## Y4O4S3 in Amm2, orthorhombic, electrons as charge carriers
HSE06 with spin–orbit coupling results
S (600 K, doping 1e+18 cm⁻³): -597 uV/K
S (600 K, doping 1e+19 cm⁻³): -400 uV/K
S (600 K, doping 1e+20 cm⁻³): -214 uV/K
S (600 K, doping 1e+21 cm⁻³): -68 uV/K

## antiperovskite Ba3SnO in Pm-3m, cubic, electrons as charge carriers
r²SCAN with spin–orbit coupling results
remark: The undoped crystal's own electrons and holes change the coefficient by 10 μV/K or more up to 10¹⁹ per cm³ at 300 K, up to 10²⁰ at 600 K and up to 10²⁰ at 900 K, and the second set's often at heavier doping and lower temperature too. Those values, of which some even have their sign reversed, hang on the overlap, and on giving electrons and holes the same relaxation time. r2SCAN can close a real gap. HSE06 gives these bands a gap of 0.04 eV
S (600 K, doping 1e+18 cm⁻³): 30 uV/K
S (600 K, doping 1e+19 cm⁻³): 9 uV/K
S (600 K, doping 1e+20 cm⁻³): -100 uV/K
S (600 K, doping 1e+21 cm⁻³): -79 uV/K

## GeS in P21/m, electrons
HSE06 with spin–orbit coupling results
S (600 K, doping 1e+18 cm⁻³): -392 uV/K
S (600 K, doping 1e+19 cm⁻³): -230 uV/K
S (600 K, doping 1e+20 cm⁻³): -83 uV/K

## ordered Hf0.5Zr0.5O2 in Cmmm, orthorhombic, mobile holes (h⁺)
HSE06 with spin–orbit coupling results
S (600 K, doping 1e+18 cm⁻³): 664 uV/K
S (600 K, doping 1e+19 cm⁻³): 466 uV/K
S (600 K, doping 1e+20 cm⁻³): 271 uV/K
S (600 K, doping 1e+21 cm⁻³): 105 uV/K

## Ca3Ti2O7 in I4/mmm, tetragonal, mobile holes (h⁺)
HSE06 with spin–orbit coupling results
S (600 K, doping 1e+18 cm⁻³): 709 uV/K
S (600 K, doping 1e+19 cm⁻³): 511 uV/K
S (600 K, doping 1e+20 cm⁻³): 316 uV/K
S (600 K, doping 1e+21 cm⁻³): 150 uV/K

## Na(CH4ON2)Cl·H2O in C2, holes
HSE06 with spin–orbit coupling results
remark: The holes are so heavy that they may hop rather than move in bands, which the calculation assumes
S (600 K, doping 1e+18 cm⁻³): 794 uV/K
S (600 K, doping 1e+19 cm⁻³): 595 uV/K
S (600 K, doping 1e+20 cm⁻³): 397 uV/K
S (600 K, doping 1e+21 cm⁻³): 198 uV/K

## K3AuGe4 in Pmmn, orthorhombic, electrons as charge carriers
r²SCAN with spin–orbit coupling results
remark: The undoped crystal's own electrons and holes change the coefficient by 10 μV/K or more up to 10¹⁹ per cm³ at 900 K, and the second set's often at heavier doping and lower temperature too. Those values hang on the gap, and on giving electrons and holes the same relaxation time. r2SCAN usually makes a gap too narrow. HSE06 gives these bands a gap of 1.13 eV
S (600 K, doping 1e+18 cm⁻³): -612 uV/K
S (600 K, doping 1e+19 cm⁻³): -416 uV/K
S (600 K, doping 1e+20 cm⁻³): -228 uV/K
S (600 K, doping 1e+21 cm⁻³): -71 uV/K

## Na2YbCdSb2 in Pmc2_1, orthorhombic, mobile holes (h⁺)
r²SCAN with spin–orbit coupling results
remark: The undoped crystal's own electrons and holes change the coefficient by 10 μV/K or more up to 10²¹ per cm³ at 300 K, up to 10²¹ at 600 K and up to 10²¹ at 900 K, and the second set's often at heavier doping and lower temperature too. Those values, of which some even have their sign reversed, hang on the overlap, and on giving electrons and holes the same relaxation time. r2SCAN can close a real gap. HSE06 gives these bands a gap of 0.68 eV; The holes are so heavy that they may hop rather than move in bands, which the calculation assumes
S (600 K, doping 1e+18 cm⁻³): -116 uV/K
S (600 K, doping 1e+19 cm⁻³): -116 uV/K
S (600 K, doping 1e+20 cm⁻³): -119 uV/K
S (600 K, doping 1e+21 cm⁻³): -140 uV/K

## CaZn(CO3)2 in R-3, electrons
HSE06 with spin–orbit coupling results
S (600 K, doping 1e+18 cm⁻³): -594 uV/K
S (600 K, doping 1e+19 cm⁻³): -396 uV/K
S (600 K, doping 1e+20 cm⁻³): -206 uV/K
S (600 K, doping 1e+21 cm⁻³): -64 uV/K

## Cd2P3I in C2/c, monoclinic, electrons as charge carriers
HSE06 with spin–orbit coupling results
S (600 K, doping 1e+18 cm⁻³): -490 uV/K
S (600 K, doping 1e+19 cm⁻³): -296 uV/K
S (600 K, doping 1e+20 cm⁻³): -129 uV/K
S (600 K, doping 1e+21 cm⁻³): -66 uV/K

## ordered In0.5Ga0.5S in I4/mcm, tetragonal, mobile holes (h⁺)
HSE06 with spin–orbit coupling results
S (600 K, doping 1e+18 cm⁻³): -14 uV/K
S (600 K, doping 1e+19 cm⁻³): 36 uV/K
S (600 K, doping 1e+20 cm⁻³): 190 uV/K
S (600 K, doping 1e+21 cm⁻³): 80 uV/K

## ordered AgIn0.5Al0.5Se2 in I-4, tetragonal, mobile holes (h⁺)
r²SCAN with spin–orbit coupling results
remark: The undoped crystal's own electrons and holes change the coefficient by 10 μV/K or more up to 10¹⁸ per cm³ at 900 K, and the second set's often at heavier doping and lower temperature too. Those values hang on the gap, and on giving electrons and holes the same relaxation time. r2SCAN usually makes a gap too narrow. HSE06 gives these bands a gap of 1.57 eV
S (600 K, doping 1e+18 cm⁻³): 691 uV/K
S (600 K, doping 1e+19 cm⁻³): 493 uV/K
S (600 K, doping 1e+20 cm⁻³): 303 uV/K
S (600 K, doping 1e+21 cm⁻³): 142 uV/K

## SmTiO3Cl in C2/m, monoclinic, mobile holes (h⁺)
DFT-HSE06 results
S (600 K, doping 1e+18 cm⁻³): 818 uV/K
S (600 K, doping 1e+19 cm⁻³): 619 uV/K
S (600 K, doping 1e+20 cm⁻³): 421 uV/K
S (600 K, doping 1e+21 cm⁻³): 223 uV/K

## Cs2ZrO3 in Cmcm, electrons
HSE06 with spin–orbit coupling results
S (600 K, doping 1e+18 cm⁻³): -622 uV/K
S (600 K, doping 1e+19 cm⁻³): -424 uV/K
S (600 K, doping 1e+20 cm⁻³): -236 uV/K
S (600 K, doping 1e+21 cm⁻³): -78 uV/K

## C10H8CdN2O4S in P-421m, electrons
HSE06 with spin–orbit coupling results
remark: The electrons are so heavy that they may hop rather than move in bands, which the calculation assumes
S (600 K, doping 1e+18 cm⁻³): -750 uV/K
S (600 K, doping 1e+19 cm⁻³): -552 uV/K
S (600 K, doping 1e+20 cm⁻³): -353 uV/K
S (600 K, doping 1e+21 cm⁻³): -146 uV/K

## Mg2TiTa2N6 in C2/m, monoclinic, electrons as charge carriers
r²SCAN with spin–orbit coupling results
remark: The undoped crystal's own electrons and holes change the coefficient by 10 μV/K or more up to 10¹⁸ per cm³ at 900 K, and the second set's often at heavier doping and lower temperature too. Those values hang on the gap, and on giving electrons and holes the same relaxation time. r2SCAN usually makes a gap too narrow. HSE06 gives these bands a gap of 1.65 eV
S (600 K, doping 1e+18 cm⁻³): -593 uV/K
S (600 K, doping 1e+19 cm⁻³): -398 uV/K
S (600 K, doping 1e+20 cm⁻³): -223 uV/K
S (600 K, doping 1e+21 cm⁻³): -92 uV/K

## Na2ZrSe3 in C2/m, monoclinic, electrons as charge carriers
HSE06 with spin–orbit coupling results
S (600 K, doping 1e+18 cm⁻³): -657 uV/K
S (600 K, doping 1e+19 cm⁻³): -461 uV/K
S (600 K, doping 1e+20 cm⁻³): -276 uV/K
S (600 K, doping 1e+21 cm⁻³): -123 uV/K

## LaAl3(BO3)4 in R32, rhombohedral, electrons as charge carriers
r²SCAN with spin–orbit coupling results
remark: The electrons are so heavy that they may hop rather than move in bands, which the calculation assumes
S (600 K, doping 1e+18 cm⁻³): -785 uV/K
S (600 K, doping 1e+19 cm⁻³): -586 uV/K
S (600 K, doping 1e+20 cm⁻³): -388 uV/K
S (600 K, doping 1e+21 cm⁻³): -188 uV/K

## Bi2TeO6 in P2_1/c, monoclinic, electrons as charge carriers
r²SCAN with spin–orbit coupling results
S (600 K, doping 1e+18 cm⁻³): -758 uV/K
S (600 K, doping 1e+19 cm⁻³): -559 uV/K
S (600 K, doping 1e+20 cm⁻³): -361 uV/K
S (600 K, doping 1e+21 cm⁻³): -165 uV/K

## β-lithium orthotantalate, mobile holes (h⁺)
r²SCAN with spin–orbit coupling results
remark: The holes are so heavy that they may hop rather than move in bands, which the calculation assumes
S (600 K, doping 1e+18 cm⁻³): 850 uV/K
S (600 K, doping 1e+19 cm⁻³): 652 uV/K
S (600 K, doping 1e+20 cm⁻³): 454 uV/K
S (600 K, doping 1e+21 cm⁻³): 260 uV/K

## ordered PbZr0.5Ti0.5O3 in P4mm, tetragonal, electrons as charge carriers
r²SCAN with spin–orbit coupling results
S (600 K, doping 1e+18 cm⁻³): -597 uV/K
S (600 K, doping 1e+19 cm⁻³): -404 uV/K
S (600 K, doping 1e+20 cm⁻³): -243 uV/K
S (600 K, doping 1e+21 cm⁻³): -107 uV/K

## Ag3SiF7 in Cm, holes
r²SCAN with spin–orbit coupling results
remark: The undoped crystal's own electrons and holes change the coefficient by 10 μV/K or more up to 10¹⁸ per cm³ at 900 K, and the second set's often at heavier doping and lower temperature too. Those values hang on the gap, and on giving electrons and holes the same relaxation time. r2SCAN usually makes a gap too narrow. HSE06 gives these bands a gap of 2.96 eV; The holes are so heavy that they may hop rather than move in bands, which the calculation assumes
S (600 K, doping 1e+18 cm⁻³): 805 uV/K
S (600 K, doping 1e+19 cm⁻³): 607 uV/K
S (600 K, doping 1e+20 cm⁻³): 408 uV/K
S (600 K, doping 1e+21 cm⁻³): 211 uV/K

## Mg5Se4S in Immm, electrons
HSE06 with spin–orbit coupling results
S (600 K, doping 1e+18 cm⁻³): -524 uV/K
S (600 K, doping 1e+19 cm⁻³): -327 uV/K
S (600 K, doping 1e+20 cm⁻³): -145 uV/K

## C15b Laves phase MgCu4Sn, mobile holes (h⁺)
r²SCAN with spin–orbit coupling results
remark: The undoped crystal's own electrons and holes change the coefficient by 10 μV/K or more up to 10²¹ per cm³ at 300 K, up to 10²¹ at 600 K and up to 10²¹ at 900 K, and the second set's often at heavier doping and lower temperature too. Those values hang on the overlap, and on giving electrons and holes the same relaxation time. r2SCAN can close a real gap. HSE06 gives these bands no gap
S (600 K, doping 1e+18 cm⁻³): 11 uV/K
S (600 K, doping 1e+19 cm⁻³): 11 uV/K
S (600 K, doping 1e+20 cm⁻³): 12 uV/K
S (600 K, doping 1e+21 cm⁻³): 16 uV/K